Computed values

Formula, Space group, System, Theory, Density of states within about 0.4 eV of the Fermi level [states/eV per atom]
Mg2Au3Ag4, C2/m, "neutral Mg interstitial, 36-atom cell", PBEsol, 0.265